First-principles data

| Formula | Symmetry | System | Theory | Remark | Result |
|---|---|---|---|---|---|
| amorphous In-Ga oxide (In:Ga = 1:1) | - | O atom (bonded to 2 In and 1 Ga; 2.94 Å from the defect) at interstitial H (charge -1; as a hydroxyl; nearest metals Ga at 2.3 Å, Ga at 2.5 Å, In at 2.6 Å, Ga at 2.6 Å and In at 2.9 Å) | r²SCAN | not checked against measurements; a learned potential made the glass; metals trap two of the electrons, and in HSE06 such forms are almost never as stable as charge +1; includes a lasting rearrangement of the glass; without the cell's charged background, about 0.2 eV higher per unit of positive charge; with the core hole its sign may differ | initial-state oxygen 1s core-electron binding energy minus its mean value in the film without defects -0.30 eV; initial-state O 1s core-level binding energy shift relative to the same atom in the defect-free structure -0.54 eV |
| monoclinic HfO<sub>2</sub> | - | complex of a scandium atom occupying a hafnium lattice site and a niobium atom occupying a hafnium lattice site (ScHf–NbHf), charge 0, atom: Sc with 7 O at 2.06 to 2.27 Å, part of the defect | r²SCAN ΔSCF | such values missed their lab check, which had only other elements | ΔE<sub>B</sub>(Sc 2p) relative to Sc_Hf (q = -1) 0.33 eV; initial-state contribution to the Sc 2p core-level shift relative to substitutional Sc on the Hf site in charge state -1 0.35 eV; final-state component of the Sc 2p CLS (vs. Sc_Hf with q = -1) -0.02 eV |
| monoclinic ZrO<sub>2</sub> | P2<sub>1</sub>/c | complex of a carbon atom occupying an oxygen lattice site and a carbon atom occupying an oxygen lattice site (CO–CO), charge +1, spin 1/2, on the O site with 3 Zr at a mean 2.09 Å and the O site with 3 Zr at a mean 2.09 Å, about C1 symmetry, nucleus: Zr with 5 O at 2.09 to 2.20 Å and 2 C at 2.24 to 2.33 Å, 2.33 Å from the atom with the most spin | r²SCAN on HSE06 geometries | hardly checked against measurements for such a metal; much of the isotropic part may be the PAW potential's error; the isotropic part is numerically unsure by about 3 MHz; the orbital term is left out, and may be large; the isotropic part lacks core polarization; in a test radical the isotropic part was over 25% off the all-electron value | isotropic ⁹¹Zr HFCC 17.2 MHz |
| sapphire (Al<sub>2</sub>O<sub>3</sub>) | - | complex of a hydrogen interstitial defect and a zinc atom occupying an aluminum lattice site (H<sub>i</sub>–Zn<sub>Al</sub>), charge -1, spin 1/2, about C3 symmetry, nucleus: Zn with 1 H at 1.77 Å and 6 O at 1.99 to 2.15 Å, part of the defect, 1.77 Å from the atom with the most spin | HSE | this charge is never the stable one | ⁶⁷Zn quadrupolar coupling constant C<sub>Q</sub> 3.07 MHz; η<sub>EFG</sub> 0.00; atomic spin population (Voronoi partitioning) 0.027 electrons; s-orbital spin population in the atom's PAW sphere -0.002 electrons; spin-up minus spin-down p occupation in the atom's PAW sphere 0.011 electrons; N<sub>d</sub>↑ − N<sub>d</sub>↓ in the atom's PAW sphere 0.029 electrons |